First-principles data

formula  space group  system  functional  mean density of states in a window of roughly ±0.2 eV centred on EF [states/eV per atom]
ZrW2MoN2(1 1 0) surface  P4mm  6.4 Å slab  rev-vdW-DF2  0.697
alpha-NiS  P63/mmc  (10-10) surface, 8.8 Å film  LDA  0.718
TaNbPd(1 0 0) surface  P4/nmm  6.5 Å slab  HSE06  0.754
rock-salt indium monoselenide(0 0 1) surface  Fm-3m  17.4 Å slab  LDA  0.442
V2Al3  P4/m  -  r²SCAN  0.632
Ca2Mn2P2N(0 1 0) surface  C2/m  3.7 Å slab  PBEsol  0.475
BaAu2InBi(1 0 0) surface  I-4m2  9.4 Å slab  r²SCAN  0.455
La4BBrCl4  C2/m  -  HSE06  0.361
TiV2Ru(1 1 0) surface  F-43m  6.4 Å slab  PBEsol  1.428
NbRuAu  Cmcm  (100) surface, 4.6 Å film  HSE06  0.422
WCr  Imma  (001) surface, 8.5 Å film  r2SCAN+rVV10  0.862
MgSc2Fe  P4/mmm  (110) surface, 11.0 Å film  r2SCAN+rVV10  0.929